DFT results

| Crystal | Space group | System | Functional | Result |
|---|---|---|---|---|
| tetragonal Zr$_{2}$Rh$_{2}$Pb | No. 127 | - | DFT (PBEsol) | ρ 10.59 g/cm3; N(E$_{F}$) 0.40 per eV per atom |
| B19 WIr | - | (001)-oriented surface | r2SCAN meta-GGA | surface energy 2.69 J m-2 |
| La2CeO5 | R-3m | - | r2SCAN meta-GGA | net magnetic moment μ 0.00 μB/atom |
| tetragonal CaBeF$_{4}$ | No. 141 | - | r2SCAN+rVV10 | computed smallest valence-to-conduction band separation at the same k-point 8.91 eV |